DFT results

| crystal | system | method | remark | vertical ionization potential [eV] | IE_ad [eV] |
|---|---|---|---|---|---|
| gaseous Si(NMe2)(OEt) | name: (dimethylamido)(ethoxo)silicon | r2SCAN-D4//ωB97X-D3(BJ) | not checked against measurements | 8.22 | 7.68 |